DFT results

Q: What does rev-vdW-DF2 give for a 2D sheet of Bi5SbSe3Te6 (Cm, no. 8) (2L) (remark: doubtful)?
A: The electron affinity is 5.04 eV.

Task: estimate the LDA result for Ni2InTe (Pbcm, no. 57).
Answer: electronic DOS in a window of about ±0.4 eV centered on the Fermi energy 0.616 states/eV per atom